{"formula": "TaNb2VO10", "sg": "Pm", "xc": "vdW-DF-C09", "atomic volume [A^3/atom]": 13.4}
{"formula": "ordered Mg0.5Zn0.5", "sg": "Pm-3m", "xc": "r²SCAN", "remark": "doubtful: it includes the strain energy of another functional's geometry", "energy relative to the P63/mmc phase [meV per atom]": 16.21}
{"formula": "Al4PAs2Sb", "sg": "R3m", "xc": "r2SCAN+D4", "conduction-band effective mass [m_e]": 0.33}
{"formula": "TiMoN2", "sg": "R-3m", "xc": "SevenNet-0 (machine-learned potential)", "lowest zone-centre optic mode frequency (negative when imaginary) [1/cm]": 140.3}